Calculated properties

Calculations on a sheet of Pt2SSe3 [P2/m] (1 layer) with r2SCAN+rVV10 yield an EA of 4.66 eV.

With PBEsol, we obtain for a Si2TiZr(100) slab [Pmn21] (5.6 Å film) an E_vac − EF of 3.93 eV.

Calculations on a MgPbS2(010) slab [Pmmn] (17.1 Å film) with HSE06@PBE yield a calculated lowest direct band-gap energy E_dir of 2.417 eV.

With HSE06, we obtain for the (100) surface of Na2BiSbO4 [C2] (14.7 Å film) a calculated lowest direct band-gap energy E_dir of 2.377 eV.

Calculations on a neutral Na-on-Zn antisite in Na2ZnTaO4 [P-6m2] (32-atom cell) with PBEsol yield a DOS near EF (about ±0.4 eV) of 0.102 states/eV per atom.

Calculations on the (100) surface of CoNiSi4 [C2/m] (12.3 Å film) with PBEsol yield a DOS near EF (about ±0.2 eV) of 0.259 states/eV per atom.

Calculations on an Al2PSb(11-20) slab [P3m1] (8.2 Å film) with PBEsol yield a surface formation energy of 0.54 J/m^2.

With PBE+D3(BJ), we obtain for a phosphorus-for-sulfur substitution (site 2 of 3) in Hf2S3Se3Ti [P3m1] (8.33% P) a cell parameter a of 3.586 Å, a unit cell dimension c of 17.34 Å, an avg. dopant–NN distance (3 neighbors) of 2.553 Å and a relative change in volume per atom of -1.049 %.

With PBE, we obtain for Bi substituting for V (site 2 of 2) in VSiC2 [P3m1] (25% Bi) a DOS near EF (about ±0.4 eV) of 0.291 states/eV per atom.

With PBE, we obtain for Na2O6SbTa [R-3] a mean atomic volume of 12.0 Å^3/atom.

With PBEsol, we obtain for an AuBiCuSn(11-20) slab [P3m1] (4.4 Å film) (remark: doubtful: it includes the strain energy of another functional's geometry) a surface formation energy of 0.60 J/m^2.

Calculations on BiSbSeTe2 [R3m] with PBEsol+D3(BJ) (remark: doubtful: the gap is so narrow that the bands may be crossed or inverted) yield a calculated VBM–CBM gap of 0.06 eV.

With LDA, we obtain for a sheet of 2H-TaS2 [P63/mmc] (3 layers) a DOS near EF (about ±0.2 eV) of 0.720 states/eV per atom.

Calculations on an oxygen-for-chlorine substitution in ClCsFH [Ima2] (1 in 8) with LDA yield a total spin moment ms of the cell of 1 Bohr magnetons and a maximum atom-resolved spin moment of 0.770 Bohr magnetons.

With PBE, we obtain for an AuGaHf(11-20) slab [P-6m2] (8.9 Å film) a surface formation energy of 1.48 J/m^2.

With rev-vdW-DF2, we obtain for HfTiN2Cl2 [Pmm2] (remark: doubtful) a CBM effective mass of 0.50 m0.

Calculations on a fcc La(001) slab [Fm-3m] (10.2 Å film) with PBEsol yield a DOS near EF (about ±0.2 eV) of 1.975 states/eV per atom.

With AM05, we obtain for In4AlGaAs4Sb2 [C2] (remark: doubtful: it includes the strain energy of another functional's geometry) an In2AlAs2Sb–In2GaAs2Sb mixing energy (Imm2 endmembers as reference) of 0.656 meV/atom.

With PBE, we obtain for a (100) film of MoSi4W (about 9 Å thick ({110} on the underlying tetragonal axes)) a DOS near EF (about ±0.2 eV) of 0.479 states/eV per atom.

With HSE06@PBE, we obtain for neutral gallium on the indium site (site 1 of 2) in AlGaInSb3 [P1] (24-atom cell) a calculated largest gap near EF of 0.667 eV and a calculated occupied-unoccupied gap of 0.667 eV.

With PBEsol, we obtain for AlGa2N3 [I-4m2] an average electronic part of the relative permittivity of 5.453, an isotropically averaged refractive index n(λ → ∞) of 2.335 and a ne − no of -0.005.

With HSE06@PBE, we obtain for BrCaH [P4/nmm] a calculated VBM–CBM gap of 5.28 eV.

In experiments on Fe (γ, Fm-3m), the work function is 4.68 eV (flagged relatively uncertain, photoemission). Calculations on a fcc Fe(001) slab (5.2 Å film) with PBE (remark: not the ground state) yield an E_vac − EF of 4.75 eV.

Calculations on GePt4Si3Ti4 [P-43m] with PBEsol yield a mass per unit volume of 9.312 g/cm³, a mean nearest-neighbor separation of 2.526 Å, a cell parameter a of 5.860 Å, a mean bond length at the Ge site for 4-fold coordination of 2.571 Å and a mean bond length at the Si site for 4-fold coordination of 2.527 Å.